Calculations on tricarbonyl(trimethylenemethane)ruthenium adsorbed on a full inhibitor layer of p-toluidine (bound by toluidine → C7H8N* + ½ H2; 1.9 per nm²), less one molecule per cell, on bare Ru(0001) (1.57 nm² cell) with r2SCAN+rVV10 yield a minimum interatomic distance between C of the adsorbed molecule and Ru of the substrate surface of 2.13 angstrom, a closest Ru···Ru contact between the adsorbed molecule and the surface of 2.57 angstrom, a precursor Ru height relative to the top of the undisturbed layer (highest heavy atom) of -0.8 angstrom and an adsorbate net charge from Bader analysis of -1.46 e.